{"formula": "ZnEt2 adsorbed on Pt(111), with a quarter layer of O in fcc hollows (2×2)", "case": "coverage 0.94 per nm², intact", "xc": "r2SCAN+rVV10", "remark": "at best metastable, as a reacted form is lower in r2SCAN+rVV10", "shortest bond from adsorbate Zn to surface O [Å]": 2.24, "shortest bond from adsorbate H to surface Pt [Å]": 1.90, "largest change in Zn-C bond length on adsorption [Å]": 0.067, "largest change in C-H bond length on adsorption [Å]": 0.048, "largest change in C-C bond length on adsorption [Å]": -0.023}